Simulation summary

1. orthorhombic Cu2GeSTe2 in Imm2, #44, +3% uniaxial strain along [001]: r2SCAN cell volume per atom 24 Å3/atom